Calculated properties

## rhombohedral copper zinc oxide (Cu$_{2}$Zn$_{3}$O$_{5}$) (space group R3m)
HSE06 results
DOS near E$_{F}$ (about ±0.2 eV): 0.281 states/eV per atom

## cubic dinickel silicide (space group Fm-3m), cell parameters taken from Ir$_{2}$Si
LDA results
DOS near E$_{F}$ (about ±0.2 eV): 0.794 states/eV per atom
mean carrier speed at the Fermi energy: 4.056 10⁵ m/s
largest atomic spin magnetic moment: 0.000 μB

## tetragonal CrNi intermetallic (space group P4/mmm)
HSE06 results
DOS near E$_{F}$ (about ±0.2 eV): 0.597 states/eV per atom
mean carrier speed at the Fermi energy: 4.620 10⁵ m/s

## tetragonal ScSbSe (space group P4/nmm), [001] axis strained uniaxially by +4.5%
PBEsol results
DOS near E$_{F}$ (about ±0.2 eV): 0.407 states/eV per atom
σ (uniaxial, tension positive): 4.080 GPa

## orthorhombic Ir$_{2}$AuZn$_{4}$ intermetallic (space group Cmmm)
WC results
DOS near E$_{F}$ (about ±0.2 eV): 0.272 states/eV per atom

## TiMn2Ga (space group Fm-3m), on the lattice of WMn2Ga
r2SCAN results
remark: doubtful
DOS near E$_{F}$ (about ±0.2 eV): 0.710 states/eV per atom
mean carrier speed at the Fermi energy: 4.145 10⁵ m/s
spin polarization around the Fermi energy: -26.41 %
largest atomic spin magnetic moment: 3.238 μB

## cubic CrCo$_{2}$Al intermetallic (space group Fm-3m), -1% biaxial strain parallel to (001)
optB88-vdW results
DOS near E$_{F}$ (about ±0.2 eV): 1.025 states/eV per atom
mean carrier speed at the Fermi energy: 1.190 10⁵ m/s
spin polarization around the Fermi energy: 99.35 %
largest atomic spin magnetic moment: 1.531 μB
strain energy: 1.624 meV/atom
average in-plane normal stress (+ tensile, − compressive): -2.107 GPa

## monoclinic Au$_{2}$Al intermetallic (space group C2/m)
N12 results
DOS near E$_{F}$ (about ±0.2 eV): 0.259 states/eV per atom